Cd3Hg3S4Se2 in Cm, [100] axis strained uniaxially by +1.6% / SevenNet-0 (machine-learned potential) / strain energy per atom 0.859 meV/atom / uniaxial stress (+ tensile, − compressive) 0.626 GPa
Tl4PbTe3 in I4/mcm, +2.25% (001) biaxial strain / r²SCAN / strain energy per atom 5.461 meV/atom / half-trace of the in-plane stress tensor (compression negative) 1.139 GPa
SiO2 in C2, +1.5% (001) biaxial strain, out-of-plane dimension fixed / BKS (force field) / strain energy per atom 4.485 meV/atom / half-trace of the in-plane stress tensor (compression negative) 2.675 GPa
Na2HgO2 in I4/mmm, +0.8% biaxial strain in the (001) plane / LDA / strain energy per atom 0.674 meV/atom / half-trace of the in-plane stress tensor (compression negative) 0.937 GPa
ordered Hf0.75Zr0.25N in C2/m, [001] axis strained uniaxially by +2% / PET-OMat-S (machine-learned potential) / strain energy per atom 4.133 meV/atom / uniaxial stress (+ tensile, − compressive) 5.651 GPa
ordered Cs0.5Rb0.5Cl4 in Pc, -0.75% (100) biaxial strain / MACE-MPA-0 (machine-learned potential) / strain energy per atom 0.106 meV/atom / half-trace of the in-plane stress tensor (compression negative) -0.067 GPa
HfNb4C5 in R-3m, -1.2% (0001) biaxial strain / r2SCAN+rVV10 / strain energy per atom 6.660 meV/atom / half-trace of the in-plane stress tensor (compression negative) -7.709 GPa
SnGeSi in Cm, -0.8% (001) biaxial strain / PBE / strain energy per atom 1.326 meV/atom / half-trace of the in-plane stress tensor (compression negative) -0.949 GPa
MgAg2In in Fm-3m, [111] axis strained uniaxially by -3% / PBE (remark: doubtful) / strain energy per atom 7.474 meV/atom
rhombohedral Sb, +2% (0001) biaxial strain / PBEsol / strain energy per atom 7.117 meV/atom / half-trace of the in-plane stress tensor (compression negative) 1.896 GPa
cubic BaZrO3 in Pm-3m, +1.5% biaxial strain in the (001) plane / CHGNet 0.3.0 (machine-learned potential) / strain energy per atom 6.686 meV/atom / half-trace of the in-plane stress tensor (compression negative) 4.408 GPa
ordered AlAs0.25Sb0.75 in R3m, +3% (0001) biaxial strain, out-of-plane dimension fixed / PBE / strain energy per atom 19.12 meV/atom / half-trace of the in-plane stress tensor (compression negative) 3.334 GPa
PbCdSeTe in R3m, [11-20] axis strained uniaxially by -1.5% / LDA / strain energy per atom 1.153 meV/atom / uniaxial stress (+ tensile, − compressive) -0.916 GPa
Ag2S in Cmcm, +2.4% (100) biaxial strain, out-of-plane dimension fixed / PBEsol / strain energy per atom 2.914 meV/atom / half-trace of the in-plane stress tensor (compression negative) 1.001 GPa
HfZr3O8 in P-4m2, +3.6% shear strain between [110] and [001] / PBEsol / strain energy per atom 1.404 meV/atom / σ_shear 1.151 GPa
Sn5Ge in Cm, +2.4% (010) biaxial strain / GFN1-xTB (tight binding) / strain energy per atom 7.451 meV/atom / half-trace of the in-plane stress tensor (compression negative) 1.465 GPa